Calculated properties

Zr<sub>3</sub>Sn (space group #221) was studied in PET-OMAD-S (machine-learned potential), where its enthalpy of formation equals -0.46 eV atom⁻¹.

Within HSE, Sc<sub>2</sub>Pd<sub>3</sub>Sn<sub>2</sub> (space group #160) (remark: doubtful: it includes the strain energy of another functional's geometry) is found to have an enthalpy of formation of -1.03 eV atom⁻¹.